Computed values

According to r2SCAN meta-GGA, an O atom (bonded to 1 Ga and 2 Zn; 3.78 Å from the defect) at interstitial H (charge -1; as H on metal; nearest metals Zn at 1.7 Å, Zn at 1.9 Å, Zn at 2.1 Å, Ga at 2.7 Å and Zn at 2.7 Å) in amorphous InGaZnO4 of low density (5.53 g/cm³) (remark: such values missed their lab check; a learned potential made the glass; usually not the lowest form at this charge; the sign means little, as η is near 1) has a ¹⁷O quadrupole coupling C_Q (eQV_zz/h) of -4.20 MHz and a η$_{Q}$ of 0.95.